crystal, system, theory, remark, result
amorphous Hf2Si2O5N2, "reaction Hf-O + H2 → Hf-H + H-O of one molecule with one Hf-O bond, at one 1.96 Å bond picked for a low transition state, with the attacked Hf bonded to 4 O and 2 N, and the leaving O to 1 Si and 1 Hf at an angle of 131° to the bond, at the transition state", r2SCAN+rVV10, a learned potential made the glass; the attacked bond doesn't fully break, "imaginary wavenumber ν̃‡ with the spectator glass atoms fixed 522 cm⁻¹; interatomic distance from the attacked Hf center to the leaving-group O 2.14 angstrom; Hf(attacked)–H(attacking, from the molecule) distance 2.02 angstrom; H–H separation between the attacking and transferring atoms of the molecule 1.16 angstrom; leaving O–transferred H separation 1.12 angstrom"
amorphous Ga-Zn oxide (Ga:Zn = 2:1), "Ga atom (bonded to 4 O; 3.08 Å from the defect) at an O vacancy (charge 0; the missing O was bonded to 2 Ga and 1 Zn; nearest metals Zn at 1.5 Å, Ga at 1.6 Å, Ga at 1.8 Å, Ga at 3.1 Å and Ga at 3.3 Å)", HSE06 on r2SCAN geometries, such values missed their lab check; a learned potential made the glass, C_Q(⁷¹Ga) -23.5 MHz
surface reaction HCOOH_ads → HCOO_ads + H_ads on Rh(211) with 2.8 × 10¹⁴ cm⁻² of preadsorbed CH2CHCH2, 1.07 nm² surface supercell, harmonic transition-state theory on RPBE//rev-vdW-DF2, -, "300 °C reverse rate constant per site at unit coverages, log10(k/s⁻¹) 6.4"
amorphous In-Ga-Zn oxide (In:Ga:Zn = 3:2:1), "O atom (of a hydroxyl; neighbours Ga at 1.87 Å (which has 4 O), In at 2.18 Å (6 O); H at 1.028 Å; 1.03 Å from the defect) at interstitial H (charge +1; as a hydroxyl; nearest metals Ga at 2.3 Å, Zn at 2.5 Å, Ga at 2.7 Å, In at 2.7 Å and Ga at 3.0 Å)", r2SCAN with a full core hole, such values missed their lab check; a learned potential made the glass, chemical shift of the O K absorption edge onset vs. the same atom with the defect absent 1.48 eV; O K-edge absorption centroid shift relative to the same atom without the defect 1.22 eV